Computed values

| crystal | symmetry | method | ΔHf [eV atom⁻¹] |
|---|---|---|---|
| BaHfSe3 | Pbca, No. 61 | r2SCAN+rVV10 | -1.91 |